DFT results

DFT-r2SCAN run on amorphous In-Ga-Zn-O (In:Ga:Zn = 2:1:3), O atom (bonded to 1 In and 3 Zn; 3.53 Å from the defect) at interstitial H (charge +1; as a hydroxyl; nearest metals Zn at 2.2 Å, Zn at 2.4 Å, Zn at 2.4 Å, Zn at 2.5 Å and Zn at 3.2 Å) (remark: such values missed their lab check; a learned potential made the glass; includes a lasting rearrangement of the glass) finished: ¹⁷O QCC (C_Q) = -1.58 MHz, EFG asymmetry parameter η = 0.18
HSE06 on r2SCAN geometries run on amorphous In-Ga-Zn-O (In:Ga:Zn = 1:4:1), O atom (bonded to 2 In and 1 Ga; 2.97 Å from the defect) at interstitial H (charge -1; as H on metal; nearest metals Zn at 1.7 Å, Zn at 1.7 Å, Ga at 2.6 Å, Ga at 3.1 Å and In at 3.3 Å) (remark: such values missed their lab check; a learned potential made the glass; usually not the lowest form at this charge; the sign means little, as η is near 1) finished: ¹⁷O QCC (C_Q) = -5.75 MHz
LAK on r2SCAN geometries run on amorphous In-Zn-O with In:Zn = 2:1, O atom (bonded to 4 In; 3.44 Å from the defect) at an O vacancy holding one H (charge -1; as H on metal; the missing O was bonded to 4 In; nearest metals In at 1.7 Å, In at 2.4 Å, In at 2.5 Å, In at 2.5 Å and Zn at 2.8 Å) (remark: such values missed their lab check; a learned potential made the glass; it may ionize in a larger cell; metals trap two of the electrons, and in HSE06 such forms are almost never as stable as charge +1; includes a lasting rearrangement of the glass) finished: ¹⁷O QCC (C_Q) = -2.30 MHz
HSE06 on r2SCAN geometries run on amorphous In-Ga-Zn-O (In:Ga:Zn = 1:3:2), O atom (bonded to 1 In, 1 Ga and 1 Zn; 3.08 Å from the defect) at an O vacancy (charge +2; the missing O was bonded to 2 In and 1 Ga; nearest metals In at 2.2 Å, Ga at 2.8 Å, In at 3.0 Å, Zn at 3.2 Å and Ga at 3.3 Å) (remark: such values missed their lab check; a learned potential made the glass) finished: ¹⁷O QCC (C_Q) = 3.28 MHz
HSE06 on r2SCAN geometries run on amorphous InGaZnO4 cooled from the melt at 3 K/ps, O atom (bonded to 1 In, 1 Ga and 2 Zn; 3.85 Å from the defect) at interstitial H (charge +1; as a hydroxyl; nearest metals Ga at 2.4 Å, Zn at 2.5 Å, In at 2.9 Å, Zn at 3.0 Å and Ga at 3.3 Å) (remark: such values missed their lab check; a learned potential made the glass) finished: ¹⁷O QCC (C_Q) = -3.69 MHz
HSE06 on r2SCAN geometries run on amorphous In-Ga-Zn oxide (In:Ga:Zn = 1:2:1), O atom (bonded to 1 In, 2 Ga and 1 Zn; 3.29 Å from the defect) at an O vacancy holding one H (charge +1; as H on metal; the missing O was bonded to 2 In, 1 Ga and 1 Zn; nearest metals Zn at 2.0 Å, In at 2.2 Å, In at 2.3 Å, Ga at 2.5 Å and In at 3.3 Å) (remark: such values missed their lab check; a learned potential made the glass) finished: ¹⁷O QCC (C_Q) = -2.51 MHz
HSE06 on r2SCAN geometries run on amorphous In-Zn-O with In:Zn = 5:1, O atom (bonded to 3 In and 1 Zn at 2.04 to 2.31 Å), defect-free, quenched sample 3 (remark: such values missed their lab check; a learned potential made the glass) finished: ¹⁷O QCC (C_Q) = -1.95 MHz
HSE06 on r2SCAN geometries run on amorphous In-Zn oxide (In:Zn = 1:1), O atom (bonded to 1 In and 2 Zn at 1.86 to 2.07 Å), defect-free, quenched sample 7 (remark: such values missed their lab check; a learned potential made the glass) finished: ¹⁷O QCC (C_Q) = 5.41 MHz
HSE06 on r2SCAN geometries run on amorphous In-Ga-Zn-O (In:Ga:Zn = 3:2:1), O atom (bonded to 3 In and 1 Ga; 2.98 Å from the defect) at an O vacancy (charge +2; the missing O was bonded to 3 In and 1 Ga; nearest metals In at 2.3 Å, In at 2.4 Å, Ga at 2.4 Å, In at 2.5 Å and Ga at 3.7 Å) (remark: such values missed their lab check; a learned potential made the glass) finished: ¹⁷O QCC (C_Q) = -1.83 MHz
HSE06 on r2SCAN geometries run on amorphous In-Ga-O with In:Ga = 2:1, O atom (bonded to 3 In at 2.05 to 2.10 Å), defect-free, quenched sample 6 (remark: such values missed their lab check; a learned potential made the glass) finished: ¹⁷O QCC (C_Q) = 4.63 MHz
LAK on r2SCAN geometries run on amorphous In-Zn-O with In:Zn = 1:2, O atom (bonded to 1 In and 4 Zn; 3.13 Å from the defect) at an O vacancy (charge 0; the missing O was bonded to 2 In and 2 Zn; nearest metals Zn at 1.7 Å, In at 2.1 Å, In at 2.1 Å, Zn at 2.7 Å and Zn at 3.3 Å) (remark: such values missed their lab check; a learned potential made the glass; it may ionize in a larger cell; the sign means little, as η is near 1) finished: ¹⁷O QCC (C_Q) = -1.49 MHz
LAK on r2SCAN geometries run on amorphous Ga-Zn-O with Ga:Zn = 2:1, O atom (bonded to 1 Ga and 2 Zn; 3.79 Å from the defect) at an O vacancy (charge +2; the missing O was bonded to 3 Ga; nearest metals Ga at 2.5 Å, Ga at 3.3 Å, Zn at 3.3 Å, Zn at 3.4 Å and Ga at 3.5 Å) (remark: such values missed their lab check; a learned potential made the glass; includes a lasting rearrangement of the glass) finished: ¹⁷O QCC (C_Q) = 5.02 MHz
DFT-r2SCAN run on amorphous Ga-Zn oxide (Ga:Zn = 5:1), O atom (bonded to 3 Ga at 1.82 to 2.06 Å), defect-free, quenched sample 3 (remark: such values missed their lab check; a learned potential made the glass) finished: ¹⁷O QCC (C_Q) = 5.57 MHz, EFG asymmetry parameter η = 0.36
DFT-r2SCAN run on amorphous In-Ga-O with In:Ga = 1:1, O atom (bonded to 1 In and 2 Ga at 1.83 to 2.13 Å), defect-free, quenched sample 6 (remark: such values missed their lab check; a learned potential made the glass) finished: ¹⁷O QCC (C_Q) = 4.11 MHz, EFG asymmetry parameter η = 0.33
DFT-r2SCAN run on amorphous Ga-Zn-O with Ga:Zn = 1:1, O atom (bonded to 2 Ga and 2 Zn; 3.41 Å from the defect) at an O vacancy holding one H (charge -1; as H on metal; the missing O was bonded to 2 Ga and 1 Zn; nearest metals Ga at 1.2 Å, Ga at 1.7 Å, Zn at 2.7 Å, Ga at 3.5 Å and Zn at 3.6 Å) (remark: such values missed their lab check; a learned potential made the glass; metals trap two of the electrons) finished: ¹⁷O QCC (C_Q) = -2.85 MHz, EFG asymmetry parameter η = 0.26
DFT-r2SCAN run on amorphous In-Ga-Zn-O (In:Ga:Zn = 10:1:1), O atom (bonded to 4 In; 3.01 Å from the defect) at interstitial H (charge -1; as a hydroxyl; nearest metals In at 2.5 Å, In at 2.7 Å, In at 2.8 Å, Ga at 2.8 Å and Ga at 2.9 Å) (remark: such values missed their lab check; a learned potential made the glass; it may ionize in a larger cell; metals trap two of the electrons, and in HSE06 such forms are almost never as stable as charge +1) finished: ¹⁷O QCC (C_Q) = -3.07 MHz, EFG asymmetry parameter η = 0.50
LAK on r2SCAN geometries run on amorphous In-Ga oxide (In:Ga = 1:2), O atom (bonded to 2 In and 2 Ga; to 1 In and 2 Ga without the defect; 2.57 Å from the defect) at an O vacancy holding one H (charge -1; as H on metal; the missing O was bonded to 1 In and 3 Ga; nearest metals Ga at 1.7 Å, Ga at 1.9 Å, Ga at 2.2 Å, In at 2.5 Å and Ga at 3.4 Å) (remark: such values missed their lab check; a learned potential made the glass; it may ionize in a larger cell; metals trap two of the electrons, and in HSE06 such forms are almost never as stable as charge +1) finished: ¹⁷O QCC (C_Q) = 2.05 MHz
LAK on r2SCAN geometries run on amorphous In-Zn-O with In:Zn = 1:3, O atom (bonded to 2 In and 2 Zn; 3.42 Å from the defect) at an O vacancy with one H 3.5 Å away (charge -1; as H on metal; the missing O was bonded to 1 In and 3 Zn; the metals nearest to the vacant site are Zn at 1.5 Å, Zn at 2.0 Å, Zn at 2.1 Å, In at 2.1 Å and In at 3.5 Å) (remark: such values missed their lab check; a learned potential made the glass; it may ionize in a larger cell; metals trap two of the electrons, and in HSE06 such forms are almost never as stable as charge +1) finished: ¹⁷O QCC (C_Q) = 1.57 MHz
HSE06 on r2SCAN geometries run on amorphous In-Ga oxide (In:Ga = 1:5), O atom (bonded to 2 In and 1 Ga at 1.82 to 2.13 Å), defect-free, quenched sample 7 (remark: such values missed their lab check; a learned potential made the glass) finished: ¹⁷O QCC (C_Q) = 5.26 MHz
HSE06 on r2SCAN geometries run on amorphous In-Ga-Zn-O (In:Ga:Zn = 4:2:3), O atom (bonded to 2 Ga and 2 Zn; to 1 In, 2 Ga and 1 Zn without the defect; 3.34 Å from the defect) at an O vacancy with one H 2.7 Å away (charge -1; as H on metal; the missing O was bonded to 1 In, 1 Ga and 1 Zn; the metals nearest to the vacant site are Zn at 1.8 Å, In at 1.8 Å, In at 2.8 Å, In at 2.9 Å and Ga at 3.1 Å) (remark: such values missed their lab check; a learned potential made the glass; metals trap two of the electrons, and in HSE06 such forms are almost never as stable as charge +1) finished: ¹⁷O QCC (C_Q) = -2.53 MHz
DFT-r2SCAN run on amorphous In-Ga-O with In:Ga = 3:1, O atom (bonded to 3 In; 2.57 Å from the defect) at an O vacancy holding two H (charge +2; as one H on metal and a hydroxyl; the missing O was bonded to 2 In and 2 Ga; nearest metals Ga at 1.8 Å, In at 2.4 Å, Ga at 2.4 Å, In at 2.4 Å and Ga at 3.4 Å) (remark: such values missed their lab check; a learned potential made the glass) finished: ¹⁷O QCC (C_Q) = 4.60 MHz, EFG asymmetry parameter η = 0.44
DFT-r2SCAN run on amorphous In-Ga-Zn-O (In:Ga:Zn = 2:3:1), O atom (bonded to 2 In and 1 Ga at 1.79 to 2.11 Å), defect-free, quenched sample 8 (remark: such values missed their lab check; a learned potential made the glass) finished: ¹⁷O QCC (C_Q) = 5.69 MHz, EFG asymmetry parameter η = 0.63
DFT-r2SCAN run on amorphous In2O3, O atom (bonded to 3 In; 2.53 Å from the defect) at an O vacancy (charge +2; the missing O was bonded to 4 In; nearest metals In at 2.5 Å, In at 2.5 Å, In at 2.5 Å, In at 2.7 Å and In at 3.5 Å) (remark: such values missed their lab check; a learned potential made the glass) finished: ¹⁷O QCC (C_Q) = 4.97 MHz, EFG asymmetry parameter η = 0.88
DFT-r2SCAN run on amorphous Ga2O3, O atom (bonded to 3 Ga; 2.61 Å from the defect) at an O vacancy (charge 0; the missing O was bonded to 3 Ga; nearest metals Ga at 1.4 Å, Ga at 1.5 Å, Ga at 2.8 Å, Ga at 3.2 Å and Ga at 3.3 Å) (remark: such values missed their lab check; a learned potential made the glass) finished: ¹⁷O QCC (C_Q) = 6.04 MHz, EFG asymmetry parameter η = 0.49
HSE06 on r2SCAN geometries run on amorphous Ga-Zn-O with Ga:Zn = 1:5, O atom (bonded to 1 Ga and 2 Zn at 1.84 to 1.94 Å), defect-free, quenched sample 3 (remark: such values missed their lab check; a learned potential made the glass; the sign means little, as η is near 1) finished: ¹⁷O QCC (C_Q) = -4.49 MHz